r2SCAN+rVV10 gives an unsupported 6-cation-layer ZrO2 (001) slab cleaved from the monoclinic P21/c phase (2×1 cell, bare, doped with 1 Ca for Zr and 1 O vacancy per 54 Å² cell, dopants in the outermost cation layer) (remark: not checked against measurements) a solution energy (taking up rock-salt CaO and giving off monoclinic ZrO2) of -0.648 eV per Ca and a change on doping in the vacuum-level step (face near the dopants minus far face) of -1.45 eV.